DFT results

Fe1 Ni2 Pt9 (P4/mmm)
functional: r2SCAN meta-GGA
net spin moment: 0.7 μB/atom

K2 Np1 O6 Sb1 (Fm-3m)
functional: r2SCAN meta-GGA
atomic volume: 14 Å^3/atom

C₁₈H₃₄MgN₄O₁₄ (P-1)
functional: r2SCAN+SOC
valence-band spin splitting: 0.00 meV
valence-band linear Rashba/Dresselhaus spin-splitting coefficient: 0.00 eV Å
spin-orbit-induced spin splitting in the conduction band: 0.00 meV
conduction band spin splitting parameter αc: 0.00 eV Å

Mo1 Ni1 O4 (Cmcm)
functional: r2SCAN+U
net spin moment: 0.0 μB/atom

Ba2MgAg3Sb4 (P-4m2)
functional: r2SCAN+rVV10
Mg quadrupolar coupling constant CQ (absolute value): 1.12 MHz
highest-frequency Mg NQR line: 0.337 MHz

Cu3 Pd12 Sn1 (P4/mmm)
functional: r2SCAN meta-GGA
E_form: -0.2 eV atom⁻¹

Bi2 Cu2 In1 O4 S2 (I4/mmm)
functional: r2SCAN+rVV10
density of states at the Fermi energy including spin-orbit interaction: 0.23 per eV per atom

As2 Co1 Rh1 Zr2 (Pm)
functional: HSE06 hybrid DFT
calculated direct gap Eg^dir: 1.57 eV
calculated Eg^SOC: 1.39 eV

O8 V3 Zn1 (Cm)
functional: r2SCAN+U
d ln μ/d ln V of the magnetic moment μ: -0.11
bulk modulus: 149 GPa

Cr1 F3 In1 (P-1)
functional: HSE06 hybrid DFT
calculated bandgap energy: 1.7 eV

Ti5Bi2 (C2/m)
functional: r2SCAN meta-GGA
stiffness coefficient c11: 178 GPa
stiffness coefficient c12: 76.0 GPa
stiffness coefficient c13: 57.5 GPa
stiffness coefficient c22: 154 GPa
stiffness coefficient c23: 85.9 GPa
stiffness coefficient c33: 182 GPa

Ag2Co3(P2O7)2 (P-1)
functional: HSE06 hybrid DFT
calculated bandgap energy: 3.6 eV